Calculated properties

When a sheet of InS in C2/m (1 layer) is calculated with PBE+D3(BJ), the electron effective mass is 0.39 m0.
When ScInGa2O6 in Cm is calculated with DFT (PBEsol), the electron effective mass is 0.29 m0.
We ran PBE+D3 on BiSbSTe2 in Cm (remark: doubtful: the gap is so narrow that the bands may be inverted) and found that its electron effective mass is 0.15 m0.
We ran DFT (PBE) on a sheet of WMoSeSTe2 and found that its electron effective mass is 0.68 m0.